First-principles data

We ran r2SCAN+rVV10 on RbNa2GaI4 [P2/m] and found that its ΔEf is -1.2 eV/atom.
When La8Au2Si [C2/m] is calculated with r²SCAN, the unscreened Drude plasma energy is 2.39 eV, the minimum unscreened plasma energy over polarizations is 2.20 eV, the lowest volume plasmon energy Ep is 11.55 eV, the localized surface plasmon resonance quality factor −ε1/ε2 at 633 nm is 0.43, the solar absorptivity of the opaque material is 34 % and the VLT (10 nm film) is 22 %.
When AuSb2P [Pmm2] is calculated with r²SCAN, the Im ε_inter at ħω = 3 eV is 13 and the Im ε_inter at ħω = 5 eV is 5.6.
We ran r2SCAN+rVV10 on Ba3V2Se3S4 [P63] and found that its saturation magnetic polarisation Js is 0.072 T.